Simulation summary

Crystal  System  Method  Remark  Result
SiMe3F adsorbed on Si(111), with one H on each top Si atom  coverage 0.87 per nm², intact  ωB97M-V//r2SCAN+rVV10  not checked against measurements  adsorbate binding energy Eb (more negative = stronger binding) -0.32 eV
HfCl4 adsorbed on bare α-MoO3(010)  coverage 0.77 per nm², intact  rev-vdW-DF2//r2SCAN+rVV10  not checked against measurements  adsorbate binding energy Eb (more negative = stronger binding) -0.44 eV
AlMe3 adsorbed on hydroxylated wurtzite ZnO(10-10), with 3.0 terminal OH, 3.0 bridging OH and 3.0 H2O per nm²  coverage 0.75 per nm², intact  RPBE-D3//r2SCAN+rVV10  not checked against measurements; counts from the monomer, though the vapour can be largely dimers; a bond of the surface opens  adsorbate binding energy Eb (more negative = stronger binding) -1.47 eV
ZnEt2 adsorbed on Ge(100)-(2×1), with one H on each dimer atom  coverage 0.78 per nm², intact  r2SCAN+rVV10  not checked against measurements; at best metastable, as a reacted form is lower in r2SCAN+rVV10  adsorbate binding energy Eb (more negative = stronger binding) -0.58 eV
MoO2Cl2 adsorbed on bare bixbyite In2O3(111)  coverage 0.56 per nm², intact  ωB97M-V//r2SCAN+rVV10  not checked against measurements; at best metastable, as a reacted form is lower in r2SCAN+rVV10  adsorbate binding energy Eb (more negative = stronger binding) -1.97 eV
single Cl atom bound to the Si-terminated tetragonal MoSi2(112) slab already carrying 12.1 O adatoms per nm²  1.24 nm² cell  RPBE//rev-vdW-DF2  the same calculation in rev-vdW-DF2 missed its lab check on clean surfaces; the surface itself rearranges; the layer has a lower arrangement that the search missed; may include a further rebuilding of the surface  adsorption energy ΔE_ads (exothermic negative) -2.96 eV; change in adsorption energy relative to the clean surface (positive = weaker binding) 0.49 eV
SiMe3Cl adsorbed on hydroxylated α-Al2O3(0001), with 15.3 bridging OH per nm²  coverage 0.73 per nm², intact  RPA+rSE@PBEsol//r2SCAN+rVV10  not checked against measurements  adsorbate binding energy Eb (more negative = stronger binding) -0.47 eV
HCl adsorbed on Si0.5Ge0.5(100), with OH on each dimer's Si and H on its Ge, on alternate sides of the row  coverage 0.82 per nm², intact  RPA+rSE@PBEsol//r2SCAN+rVV10  not checked against measurements; one random arrangement of the alloy  adsorbate binding energy Eb (more negative = stronger binding) -0.44 eV
CHF3 adsorbed on Ru(0001), with a quarter layer of O in hcp hollows (2×2)  coverage 0.99 per nm², intact  vdW-DF2  not checked against measurements  adsorbate binding energy Eb (more negative = stronger binding) -0.29 eV
SiI4 adsorbed on the clean RuAl(110) surface  coverage 1.00 per nm², intact  r2SCAN+rVV10  this method missed its lab check; at best metastable, as a reacted form is lower in r2SCAN+rVV10  adsorbate binding energy Eb (more negative = stronger binding) -2.67 eV
AlMe2Cl adsorbed on amorphous HfO2 with 6.7 OH per nm²  coverage 0.84 per nm², intact  HSE06-D3//r2SCAN+rVV10  not checked against measurements; one small patch, and a learned potential made the glass; counts from the monomer, though the vapour can be largely dimers  adsorbate binding energy Eb (more negative = stronger binding) -2.29 eV
Si2Cl6 adsorbed on the hydroxylated anatase TiO2 (001) surface (4.7 terminal OH nm⁻²)  coverage 0.78 per nm², intact  RPBE-D3//r2SCAN+rVV10  not checked against measurements; the real surface's reconstruction is left out  adsorbate binding energy Eb (more negative = stronger binding) -0.40 eV
HCl adsorbed on Al/Sc-terminated Al3Sc(111) precovered with 8.6 Cl per nm²  1.16 nm² cell  RPBE//rev-vdW-DF2  the same calculation in rev-vdW-DF2 missed its lab check on clean surfaces  adsorption energy ΔE_ads (exothermic negative) 0.20 eV
HF on F-precovered Ir(211) (12.8 F/nm²)  1.09 nm² cell  RPBE//rev-vdW-DF2  the same calculation in rev-vdW-DF2 missed its lab check on clean surfaces; the layer rearranges into a higher form than its reference, and a lower one may exist; an adsorbed state may be short-lived  adsorption energy ΔE_ads (exothermic negative) 0.33 eV
Hf(OEt)4 adsorbed on bare TiN(100)  coverage 0.56 per nm², intact  vdW-DF2  the same calculation in r2SCAN+rVV10 missed its lab check; counts from the monomer, though the vapour can be largely dimers  adsorbate binding energy Eb (more negative = stronger binding) -3.00 eV
NHNH adsorbed on Mo(111)  -  r2SCAN+rVV10//rev-vdW-DF2  the same calculation in rev-vdW-DF2 missed its lab check  adsorption energy ΔE_ads (exothermic negative) -3.29 eV; formation energy (reference species: NH3(g), H2(g)) 0.29 eV